Crystal & Space group & Case & Functional & Remark & Formation enthalpy [eV per atom] & expt. \\
\hline
La2Ru2Ga & C2/c & - & r2SCAN & - & -0.44 & - \\
Mg1 Rh2 W1 & No. 123 & - & LDA & - & -0.35 & - \\
HfPd4In3 & I4/mmm & - & PBEsol & - & -0.63 & - \\
B1 C2 Fe3 Sc6 Zn3 & No. 12 & - & SCAN & doubtful: it includes the strain energy of another functional's geometry & -0.37 & - \\
Hf3SnSe6Te2 & Cm & sheet, 1 layer & rVV10 & - & -0.80 & - \\
BaSr2Ca4 & P3m1 & - & r2SCAN & - & 0.04 & - \\
SiO2 & C2/m & - & r2SCAN+D3(BJ) & - & -3.00 & SiO2 (α-quartz): formation enthalpy -910.7 kJ/mol (298 K, assessed for consistency with phase equilibria) \\
Ca1 Mg1 P4 Si2 & No. 82 & - & LDA & doubtful: it includes the strain energy of another functional's geometry & -0.52 & - \\
Sr2Pd3 & Cmce & - & r2SCAN+D3(BJ)-ATM & - & -0.65 & - \\
Bi4 Cs1 K2 Rb1 Sr4 & No. 107 & - & HSE06 & - & -0.79 & - \\
Ag1 Cu1 In2 Se2 Te2 & No. 5 & - & r2SCAN & - & -0.44 & - \\
Cs1 Rb1 S4 Sn2 Sr1 & No. 8 & - & HSE06 & - & -1.15 & - \\
Rb2 Sn1 Te4 Zn2 & No. 12 & - & HSE06 & - & -0.74 & - \\
In5 Sr1 Y4 & No. 123 & - & WC & doubtful: it includes the strain energy of another functional's geometry & -0.54 & - \\
N7 Ta3 W4 & No. 187 & - & PET-MAD-S 1.6 (machine-learned potential) & - & -0.64 & - \\
N2 O1 Ta1 Y1 & No. 46 & - & MACE-MPA-0+D3(BJ) (machine-learned potential) & - & -2.07 & - \\